* Sc$_4$IrCu$_2$Zn(10$\bar{1}$0) surface (space group R$\bar{3}$m), 4.0 Å slab: hybrid DFT (HSE06) density of states N(E) averaged over approximately E$_F$ ± 0.2 eV 0.699 states/eV per atom